Computed values

When the Si_Ga-Mg_Ga associate in α-gallium mononitride (charge 0, atom: N with 1 Si at 1.74 Å, 2 Ga at 1.97 to 1.98 Å and 1 Mg at 2.09 Å, 1.7 Å from the defect) is calculated with HSE06 ΔSCF on r²SCAN geometries (remark: such values missed their lab check), the N 1s core-electron binding energy shift (ΔCEBE) relative to the pristine lattice is -0.04 eV. When an N atom (bonded to 2 C and Hf, and to Al of the surface; one of 3 alike) of intact adsorbed Hf(NEtMe)4 on bare AlN(10-10) (coverage 0.59 per nm²) is calculated with HSE06 ΔSCF on r²SCAN+rVV10 geometries (remark: not checked against measurements; partly dissociated, with a bond stretched by over 18%; at best metastable, as a reacted form is lower), the N 1s BE shift with respect to N attached to 2 C and one Hf in gas-phase tetrakis(ethylmethylamino)hafnium is 0.54 eV. When an N atom (in C12H29N3Ta; bonded to 2 C and Ta) of the adsorbed product of the step O-H* + Ta(NtBu)(NEt2)3 → O-Ta(NtBu)(NEt2)2* + HNEt2 on hydroxylated monoclinic HfO2(-111), with 2.3 terminal OH and 2.3 bridging OH per nm² (coverage 0.76 per nm²) is calculated with PBEsol ΔSCF on r²SCAN+rVV10 geometries (remark: not checked against measurements; the product may have lower forms), the core-level N 1s binding-energy shift relative to N bonded to 2 C and Ta in gaseous Ta(NtBu)(NEt2)3 is 0.18 eV. When an N atom (bonded to 2 Al at 1.88 to 1.97 Å, 1 Si at 1.93 Å and 1 Ga at 2.12 Å; 3.3 Å from the defect's centre; 0.4 Å into the Al0.25Ga0.75N from the interface at the N face (000-1) of Al0.25Ga0.75N) at an N vacancy (charge +1; 3.3 Å into the Al0.25Ga0.75N from the interface at the N face (000-1) of Al0.25Ga0.75N) in a stack of Si3N4/Al0.25Ga0.75N stack with interfaces on the polar Al0.25Ga0.75N faces is calculated with HSE06 ΔSCF (remark: atoms' shifts narrowly missed their lab check; one small model of the interface), the N 1s chemical shift relative to the same atom in the absence of the defect is 0.51 eV. When an N atom (bonded to 1 H at 1.02 Å and 2 Si at 1.72 to 1.74 Å; bonded to the added H; 0.1 Å into the amorphous Si3N4 from the interface) at interstitial H (charge +1; 0.9 Å into the amorphous Si3N4 from the interface) in a stack of Si3N4 on Si(001) is calculated with PBEsol ΔSCF on HSE06 geometries (remark: atoms' shifts narrowly missed their lab check; one small model of the interface; a bond of the stack has broken), the EB − ⟨EB⟩ for N 1s (average taken inside the amorphous Si3N4 without the defect) is 0.13 eV, the initial-state contribution to the N 1s core-level shift relative to the mean line position inside defect-free amorphous Si3N4 is 0.27 eV and the final-state contribution to the N 1s core-level shift relative to the mean line inside defect-free amorphous Si3N4 is -0.14 eV. We ran HSE06 ΔSCF on an N atom (bonded to 4 Ga at 1.91 to 2.00 Å; 2.3 Å from the defect's centre; 6.0 Å into the GaN from the interface at the N face (000-1) of GaN) at interstitial H (charge -1; 4.7 Å into the GaN from the interface at the N face (000-1) of GaN) in a stack of Si3N4/GaN stack with interfaces on the polar GaN faces (remark: atoms' shifts narrowly missed their lab check; one small model of the interface) and found that its N 1s chemical shift relative to the same atom in the absence of the defect is -0.63 eV. We ran HSE06 ΔSCF on r²SCAN+rVV10 geometries on an N atom (in a molecule with no bond to the surface; bonded to 2 C and Mo; accepting an H bond from O; one of 2 alike) of intact adsorbed Mo(NtBu)2(NMe2)2 on OH-terminated α-cristobalite SiO2(101) bearing 4.9 single Si–OH groups per square nanometer (surface concentration Γ = 0.61 nm⁻²) (remark: not checked against measurements) and found that its core-level N 1s binding-energy shift relative to N bonded to 2 C and Mo in gaseous Mo(NtBu)2(NMe2)2 is 0.85 eV. When the Si_Y-N_O associate in bixbyite yttrium sesquioxide (charge 0, on the Y site with 6 O at 2.25 to 2.33 Å, atom: N with 1 Si at 1.74 Å and 3 Y at 2.43 to 2.48 Å, part of the defect) is calculated with PBEsol ΔSCF on r²SCAN geometries (remark: such values missed their lab check), the N 1s core-level binding energy shift relative to substitutional N on the O site in charge state -1 is 1.05 eV.